Simulation summary

| Formula | Space group | System | Theory | Remark | Surface energy σ [J m-2] |
|---|---|---|---|---|---|
| cubic Ag<sub>3</sub>TaTe<sub>4</sub>(100) slab | No. 215 | - | r2SCAN+rVV10 | may be polar | 0.49 |
| Nb6I13F | Aea2 | (010) surface | DFT-r2SCAN | - | 0.03 |
| tetragonal Fe<sub>4</sub>Pt<sub>2</sub>Y(221) slab | No. 136 | - | DFT-r2SCAN | - | 1.87 |
| orthorhombic As<sub>3</sub>Ni<sub>2</sub>RhY<sub>3</sub>(001) slab | No. 63 | non-spin-polarized | DFT-r2SCAN | - | 1.65 |
| rhombohedral CuLi<sub>3</sub>Mg<sub>4</sub>Mo<sub>12</sub>Na<sub>12</sub>O<sub>48</sub>(10-11) slab | No. 148 | - | DFT-r2SCAN | - | 0.56 |
| triclinic O<sub>13</sub>Sn<sub>3</sub>Ta<sub>2</sub>Zn<sub>2</sub>(103) slab | No. 2 | - | DFT-r2SCAN | - | 1.16 |
| tetragonal AsNiZn(111) slab | No. 129 | non-spin-polarized | DFT-r2SCAN | - | 0.87 |
| tetragonal Al<sub>2</sub>SeSi(110) slab | No. 122 | - | DFT-r2SCAN | - | 0.78 |
| triclinic BaHf<sub>6</sub>N<sub>9</sub>(110) slab | No. 2 | - | DFT-r2SCAN | may be polar | 1.27 |
| rhombohedral Al<sub>3</sub>MnTa<sub>2</sub>(21-31) slab | No. 166 | - | DFT-r2SCAN | - | 2.26 |
| LiLaPd6B | P42/mmc | (101) surface | DFT-r2SCAN | - | 1.28 |
| tetragonal AlMgNaTe<sub>4</sub>Zn(102) slab | No. 82 | - | DFT-r2SCAN | - | 0.31 |